Simulation summary

SiBr2 adsorbed on Sc/Si-terminated ScSi(010) (axes c < a < b); detailed balance with unit sticking on optB88-vdW//rev-vdW-DF2 (remark: the same calculation in rev-vdW-DF2 missed its lab check on binding energies); log10 of the desorption rate constant in s⁻¹ (200 °C) -19.5; log10 of the desorption rate constant in s⁻¹ (300 °C) -13.3; log10 of the desorption rate constant in s⁻¹ (400 °C) -8.9
CH3N(CH3)CH2C(CH3)O adsorbed on Al/Cu-terminated η2-CuAl (001) (b < c < a axis convention); detailed balance with unit sticking on rev-vdW-DF2 (remark: this method missed its lab check on binding energies); log10 of the desorption rate constant in s⁻¹ (200 °C) -8.7; log10 of the desorption rate constant in s⁻¹ (300 °C) -3.6; log10 of the desorption rate constant in s⁻¹ (400 °C) -0.1